Simulation summary

With r2SCAN0, we obtain for ZnMgSSe (space group P-4m2) a calculated direct band gap of 4.246 eV.